First-principles data

Calculations on a (100) slab of Ba2Au5Ga (thickness: approx. 10 Å, indexing: ordered cell, substitution: Zn for outermost Au) with DFT-PBEsol yield a mean distance to the nearest neighbour of 2.735 Å, a height between the outermost atoms of 8.797 Å and a distance from a replaced site to the nearest atom of the rest of the film of 2.633 Å.
With DFT-r2SCAN, we obtain for a (10-10) slab of Sc6ZnBi2 (P-62m) (13.5 Å thin film) a mean distance to the nearest neighbour of 2.894 Å, a distance between the film's outermost nuclei of 11.47 Å and a shortest distance between two atoms of 2.733 Å.
With HSE06+D3, we obtain for an atomically thin sheet of Sb2SeTe2 (P2/m) (2L) a mean distance to the nearest neighbour of 2.880 Å, a height between the outermost atoms of 17.69 Å and a mean spacing of the layers of 10.21 Å.
Calculations on a (001) slab of PtPd8 (I4/mmm) (5.8 Å thin film) with DFT-r2SCAN yield a mean distance to the nearest neighbour of 2.720 Å, a distance between the film's outermost nuclei of 3.910 Å and a shortest distance between two atoms of 2.702 Å.
With HSE06+D3, we obtain for a sheet of BiSeI (P21/m) (1 layer) a mean distance to the nearest neighbour of 2.938 Å, a height between the outermost atoms of 3.959 Å, a lattice constant a of 4.231 Å and a lattice constant b of 7.449 Å.
Calculations on a (001) slab of Pb2O3 (Pnma) (5.9 Å thin film) with DFT-HSE06 yield a mean distance to the nearest neighbour of 2.113 Å, a distance between the film's outermost nuclei of 4.747 Å and a shortest distance between two atoms of 2.027 Å.
With DFT-r2SCAN, we obtain for a (100) slab of In2TeS4 (I4/m) (3.6 Å thin film) a mean distance to the nearest neighbour of 2.501 Å, a distance between the film's outermost nuclei of 2.337 Å and a shortest distance between two atoms of 2.455 Å.
With DFT-r2SCAN, we obtain for a (110) slab of Ag2PdSnF8 (P-1) (7.5 Å thin film) a mean distance to the nearest neighbour of 2.040 Å, a distance between the film's outermost nuclei of 6.782 Å and a shortest distance between two atoms of 1.938 Å.